optB88-vdW//r²SCAN+rVV10 predicts that HfCl4 adsorbed on a full inhibitor layer of acetylacetone (enol) (bound by Hacac + OH* → C5H7O2* + H2O; 3.6 per nm²) on a-Al2O3 with an OH site density of 7.2 sites/nm² (1.11 nm² cell) (remark: not checked against measurements; one patch of a glass that a learned potential made; the slab has a lower form) has a ΔE_ads for the molecularly adsorbed state (negative = stable) of -1.69 eV.
r²SCAN+rVV10 gives trichloro(cyclopentadienyl)hafnium adsorbed on a full inhibitor layer of acetic acid (bound by AcOH + NH2* → C2H3O2* + NH3; 4.3 per nm²) on amorphous Si3N4, surface groups: 4.3 NH2/nm² + 4.3 NH/nm² (1.16 nm² cell) (remark: not checked against measurements; one patch of a glass that a learned potential made; the slab has a lower form) a ΔE_ads for the molecularly adsorbed state (negative = stable) of -1.01 eV.